[SCAN+rVV10] titanium niobium carbide Ti5NbC3 [#157]: density of states within about 0.2 eV of the Fermi energy = 0.797 states/eV per atom
[HSE06] CV2 [#164], +1.2% [0001] uniaxial strain: density of states within about 0.2 eV of the Fermi energy = 0.321 states/eV per atom, average electron speed at the Fermi level = 2.704 10⁵ m/s, energy relative to the unstrained structure = 2.378 meV per atom, uniaxial stress (+ tensile, − compressive) = 5.550 GPa
[LDA] hexagonal PdTe: density of states within about 0.2 eV of the Fermi energy = 0.495 states/eV per atom, average electron speed at the Fermi level = 5.968 10⁵ m/s, VRH shear modulus G = 26.69 GPa, isotropic Young's modulus in the Voigt–Reuss–Hill (VRH) scheme = 74.57 GPa, second-order elastic constant C11 = 156.1 GPa, second-order elastic constant C12 = 115.8 GPa
[LDA (VWN)] vanadium gold aluminum germanide V4AuAlGe2 [#187]: density of states within about 0.2 eV of the Fermi energy = 1.059 states/eV per atom
[LDA] nickel sulfide NiS2 [#186], -3.6% strain along [11-20], no Poisson relaxation: density of states within about 0.2 eV of the Fermi energy = 0.404 states/eV per atom
[BEEF-vdW] CaSrV2O6 [I-42m], at 4 GPa: density of states within about 0.2 eV of the Fermi energy = 0.367 states/eV per atom
[PBEsol] CaSb2O6 [#123]: density of states within about 0.2 eV of the Fermi energy = 0.164 states/eV per atom
[LDA+SOC] NiSnPd3Al intermetallic [#187]: density of states within about 0.2 eV of the Fermi energy = 0.443 states/eV per atom
[vdW-DF-cx] MnFe3Pd3Ni intermetallic [#25] (remark: doubtful: the average over energy may be far from the value at the Fermi level itself, and can even change the other way): density of states within about 0.2 eV of the Fermi energy = 0.727 states/eV per atom
[r2SCAN] V2Ir3Hg intermetallic [#123], same cell size and shape as V2Ir3Zn: density of states within about 0.2 eV of the Fermi energy = 0.838 states/eV per atom
[WC] ScAuSn intermetallic [#189]: density of states within about 0.2 eV of the Fermi energy = 0.560 states/eV per atom
[HSE06] barium niobium phosphide BaNbP2 [#166]: density of states within about 0.2 eV of the Fermi energy = 0.525 states/eV per atom, average electron speed at the Fermi level = 4.410 10⁵ m/s